Computed values

## orthorhombic InGa2AlAs4 [Amm2]
DFT (r2SCAN) results
ΔH_f: -0.46 eV atom⁻¹

## Na2LaScSeS3 [Pm], +2% biaxial strain in the (010) plane, other dimensions held
hybrid DFT (HSE06) results
theoretical smallest direct gap: 2.903 eV
elastic strain energy: 5.946 meV per atom
avg. in-plane stress (+ = tension): 1.923 GPa

## orthorhombic Li4ZnCuAl2 [Cmmm]
vdW-DF-cx results
electronic DOS in a window of about ±0.2 eV centered on the Fermi energy: 0.300 states/eV per atom

## monoclinic Cs2LiAg3F6 [C2]
DFT (r2SCAN) results
remark: without LO-TO splitting
top zone-centre optical mode: 427 cm^-1